r²SCAN predicts that MgO in Fm-3m has a lattice parameter along the a axis of 4.195 Å, a theoretical density of 3.627 g/cm³, an average nearest-neighbor distance ⟨dNN⟩ of 2.097 Å and a mean separation ⟨d⟩ between magnesium and its 6 closest neighbors of 2.097 Å. As measured, MgO (Fm-3m) has a = 4.21 Å (NaCl type, 273 K, regression of lattice parameter data, value at 0 C) and a density of 3.581 g/cm³.
r²SCAN+SOC predicts that a (101) slab of Al5Ir4Ta in P4/mmm (8.7 Å film) has a N(E) within ~0.2 eV of EF of 0.394 states/eV per atom.
MACE-MPA-0 (machine-learned potential) gives substitutional C on the Ge site (C_Ge) (site 2 of 2) in GeS2 in Fdd2 (1 in 12) a substitution energy E_sub of 3.0 eV.
r²SCAN predicts that substitutional Mo on the Zn site (Mo_Zn) (site 3 of 3) in tetragonal Zn3P2 (1 in 24) has a lattice parameter along the a axis of 8.025 Å, a cell length c of 11.31 Å, a mean distance between the dopant and its 3 nearest neighbours of 2.386 Å and a volume change per atom of -0.407 %.
GGA-PBEsol gives Pb2GeTe2Se in C2/c a volume of 29 Å³/atom.
PET-OMat-S (machine-learned potential) predicts that Al2Ga3In2P7 in R3m has a formation energy from the elements of -0.4 eV atom⁻¹.
MS-B86bl predicts that O substituting for N in MoN in Pm-3m (1 in 12) (remark: doubtful: it includes the strain energy of another functional's geometry) has a substitution energy E_sub of -2.5 eV.
HSE gives substitutional Pt on the Mo site (Pt_Mo) in GaMo2C MAX phase (1 in 16) a substitution energy E_sub of 0.7 eV.
GGA-PBEsol gives substitutional Ru on the Co site (Ru_Co) (next to 8 Si) in Co3MoSi5 in I-4m2 (1 in 12) a substitution energy E_sub of 0.9 eV.
r²SCAN gives MgSrBaSi2O7 in P21 (remark: doubtful) a hole effective mass mh* harmonically averaged over directions of 4.648 m0.
TASK predicts that Pt substituting for Ni in Rh2NiSn in Fm-3m (1 in 8) has a N(E) within ~0.4 eV of EF of 0.883 states/eV per atom, a degree of spin polarisation around EF of -65.34 %, a M_tot per cell of 9.145 μ_B and a largest atomic spin magnetic moment of 0.981 μ_B.
DD-r²SCANH predicts that substitutional In on the As site (In_As) in CdAs2 in I4122 (1 in 16) has a M_tot per cell of 0.006 μ_B and a largest atomic spin magnetic moment of 0.002 μ_B.